Computed values

* CuAl$_{3}$O$_{2}$N$_{2}$(01$\bar{1}$2) slab (space group P$\bar{3}$m1): r2SCAN+rVV10 ionization potential 4.60 eV